Simulation summary

compound, symmetry, system, functional, remark, result
YNi₂Zn, #51, "(001) facet, 19.6-Å-thick slab", r²SCAN, -, mean distance to the nearest neighbour 2.493 Å; distance between the film's outermost nuclei 17.42 Å; shortest distance between two atoms 2.408 Å
ScHfRhZn, #99, "(110) facet, 9.1-Å-thick slab", r²SCAN, -, mean distance to the nearest neighbour 2.718 Å; distance between the film's outermost nuclei 7.111 Å; shortest distance between two atoms 2.604 Å
Y₂Pt₄InAl, #164, "(101̄0) facet, 7.7-Å-thick slab", r²SCAN, -, mean distance to the nearest neighbour 2.657 Å; distance between the film's outermost nuclei 6.254 Å; shortest distance between two atoms 2.529 Å
Pd₈In, -, "(110) film, slab thickness ca. 12 Å, Miller indices {100} in the underlying cubic lattice, Cu substitution at the outermost Pd positions", GGA-PBEsol, -, mean distance to the nearest neighbour 2.628 Å; height between the outermost atoms 9.437 Å; distance from a replaced site to the nearest atom of the rest of the film 2.547 Å
Na₂HgSe₂, #139, "(110) facet, 9.0-Å-thick slab", HSE, -, mean distance to the nearest neighbour 2.645 Å; distance between the film's outermost nuclei 6.239 Å; shortest distance between two atoms 2.435 Å
YZr4Ru5, P4/mmm, "(101) surface, 9.6 Å film", r²SCAN, -, mean distance to the nearest neighbour 2.654 Å; distance between the film's outermost nuclei 8.642 Å; shortest distance between two atoms 2.522 Å
TaMn₂S₆, #12, "sheet, number of layers: 1", r2SCAN+rVV10, -, mean distance to the nearest neighbour 2.346 Å; height between the outermost atoms 2.949 Å; lattice constant a 3.347 Å; lattice constant b 17.22 Å
CsCdAs, -, "(100) film, ~9 Å thick, indexed on the ordered crystal's axes, outermost As replaced by P", GGA-PBEsol, -, mean distance to the nearest neighbour 2.925 Å; height between the outermost atoms 7.475 Å; distance from a replaced site to the nearest atom of the rest of the film 2.549 Å
AuAgSb, #216, "(110) facet, 13.6-Å-thick slab", r²SCAN, -, mean distance to the nearest neighbour 2.728 Å; distance between the film's outermost nuclei 12.17 Å; shortest distance between two atoms 2.661 Å
RhCo₅Ni₂, #59, "(100) facet, 10.1-Å-thick slab", GGA-PBEsol, -, mean distance to the nearest neighbour 2.427 Å; distance between the film's outermost nuclei 8.106 Å; shortest distance between two atoms 2.393 Å
Ti₂MnFe, #225, "(110) facet, 8.3-Å-thick slab", r²SCAN, doubtful, mean distance to the nearest neighbour 2.542 Å; distance between the film's outermost nuclei 6.723 Å; shortest distance between two atoms 2.499 Å
NiAg₈, #139, "(110) facet, 18.0-Å-thick slab", r²SCAN, -, mean distance to the nearest neighbour 2.788 Å; distance between the film's outermost nuclei 16.07 Å; shortest distance between two atoms 2.764 Å
Sc₃Ir₂Cu, #65, "(100) facet, 4.6-Å-thick slab", r²SCAN, -, mean distance to the nearest neighbour 2.642 Å; distance between the film's outermost nuclei 2.494 Å; shortest distance between two atoms 2.605 Å
CoPt₅, #123, "(101) facet, 10.6-Å-thick slab", GGA-PBEsol, -, mean distance to the nearest neighbour 2.598 Å; distance between the film's outermost nuclei 9.500 Å; shortest distance between two atoms 2.508 Å
CaPtAl, #62, "(100) facet, 10.6-Å-thick slab", r²SCAN, -, mean distance to the nearest neighbour 2.654 Å; distance between the film's outermost nuclei 9.748 Å; shortest distance between two atoms 2.415 Å
Rb₂Te₅, #12, "(110) facet, 13.5-Å-thick slab", HSE, -, mean distance to the nearest neighbour 3.045 Å; distance between the film's outermost nuclei 11.53 Å; shortest distance between two atoms 2.747 Å
Au₂Ag₃Zn₆, #12, "(100) facet, 18.7-Å-thick slab", r²SCAN, -, mean distance to the nearest neighbour 2.620 Å; distance between the film's outermost nuclei 16.81 Å; shortest distance between two atoms 2.528 Å
Cs₂Ni₃S₄, #69, "(110) facet, 5.0-Å-thick slab", r²SCAN, -, mean distance to the nearest neighbour 2.410 Å; distance between the film's outermost nuclei 4.829 Å; shortest distance between two atoms 2.077 Å
LuWO₄, #13, "(010) facet, 11.0-Å-thick slab", r²SCAN, -, mean distance to the nearest neighbour 1.934 Å; distance between the film's outermost nuclei 10.04 Å; shortest distance between two atoms 1.808 Å
Pt₃Se₄Te₂, #8, "sheet, 2 monolayers", r2SCAN+D3(BJ), -, mean distance to the nearest neighbour 2.551 Å; height between the outermost atoms 8.292 Å; mean spacing of the layers 5.444 Å
FeNi2, -, "(001) film, about 9 Å thick, with Pt for the outermost Fe", GGA-PBEsol, -, mean distance to the nearest neighbour 2.420 Å; height between the outermost atoms 7.235 Å; distance from a replaced site to the nearest atom of the rest of the film 2.500 Å
WCrB, #71, "(100) facet, 7.6-Å-thick slab", r²SCAN, -, mean distance to the nearest neighbour 2.088 Å; distance between the film's outermost nuclei 6.063 Å; shortest distance between two atoms 1.740 Å
IrCu3, P63/mmc, "(10-10) surface, 13.4 Å film", r²SCAN, -, mean distance to the nearest neighbour 2.502 Å; distance between the film's outermost nuclei 11.64 Å; shortest distance between two atoms 2.464 Å
ZrPd₆Au₂, #12, "(100) facet, 8.4-Å-thick slab", r²SCAN, -, mean distance to the nearest neighbour 2.727 Å; distance between the film's outermost nuclei 7.108 Å; shortest distance between two atoms 2.629 Å